## trigonal RbZnCoH6 in P312, trigonal
r²SCAN results
C13: 15.75 GPa
C33: 61.30 GPa
C44: 10.63 GPa
Poisson's ratio (Hill): 0.294
longitudinal sound speed in the polycrystalline material: 4.350 km s⁻¹
transverse acoustic velocity vT in polycrystalline form: 2.349 km s⁻¹

## tetragonal B4P3Bi in I-42m, tetragonal
GGA-PBEsol results
C13: 76.69 GPa
C33: 278.9 GPa
C44: 149.5 GPa
Poisson's ratio (Hill): 0.156
longitudinal sound speed in the polycrystalline material: 7.626 km s⁻¹
transverse acoustic velocity vT in polycrystalline form: 4.870 km s⁻¹

## rhombohedral Rh4CoSi2 in R-3m, rhombohedral
r²SCAN results
C13: 165.5 GPa
C33: 340.0 GPa
C44: 98.28 GPa
max. atomic spin moment ms: 1.957 Bohr magnetons
Poisson's ratio (Hill): 0.333
longitudinal sound speed in the polycrystalline material: 6.067 km s⁻¹

## tetragonal BeCo2Si in P4/mmm, tetragonal
GGA-PBEsol results
C13: 157.4 GPa
C33: 398.3 GPa
C44: 156.3 GPa
Poisson's ratio (Hill): 0.269
longitudinal sound speed in the polycrystalline material: 7.704 km s⁻¹
transverse acoustic velocity vT in polycrystalline form: 4.333 km s⁻¹

## tetragonal Cs2US4 in I4/mmm, tetragonal
GAM results
C13: 11.29 GPa
C33: 38.00 GPa
C44: 4.20 GPa
Poisson's ratio (Hill): 0.315

## trigonal ordered NaNbSe1.5S0.5 in P3m1, trigonal
r²SCAN results
C13: 35.08 GPa
C33: 127.6 GPa
C44: 41.47 GPa
Poisson's ratio (Hill): 0.232
longitudinal sound speed in the polycrystalline material: 5.079 km s⁻¹
transverse acoustic velocity vT in polycrystalline form: 3.001 km s⁻¹

## rhombohedral ZnAlPSe in R3m, rhombohedral
WC results
C13: 40.19 GPa
C33: 140.1 GPa
C44: 32.46 GPa
Poisson's ratio (Hill): 0.282
longitudinal sound speed in the polycrystalline material: 5.641 km s⁻¹
transverse acoustic velocity vT in polycrystalline form: 3.107 km s⁻¹

## tetragonal BaIn2O4 in I4/mmm, tetragonal
r²SCAN+D3(BJ) results
C13: 86.90 GPa
C33: 277.4 GPa
C44: 41.71 GPa
Poisson's ratio (Hill): 0.310
longitudinal sound speed in the polycrystalline material: 5.190 km s⁻¹
transverse acoustic velocity vT in polycrystalline form: 2.726 km s⁻¹